DFT results

formula & space group & system & functional & result \\
\hline
rhombohedral Sn4Te3SeH4I4 & R3m, No. 160 & - & PBE0 & theoretical band gap 1.26 eV \\
Sc2FeAl4Ga2 & I4/mmm & on the lattice of Sc2FeAl4Si2 & HSE06 & density of states within about 0.2 eV of the Fermi energy 0.323 states/eV per atom; isotropic shear modulus μ (Hill approximation) 59.66 GPa; polycrystalline Young's modulus (Hill) 152.3 GPa; C11 200.2 GPa; C12 74.25 GPa; C13 63.02 GPa \\
rhombohedral Ti3MoCu3 & R3m, No. 160 & - & PBEsol & density of states within about 0.2 eV of the Fermi energy 0.977 states/eV per atom \\
Li3SbS4 & I4/mmm & - & r²SCAN & formation energy per atom -0.86 eV per atom \\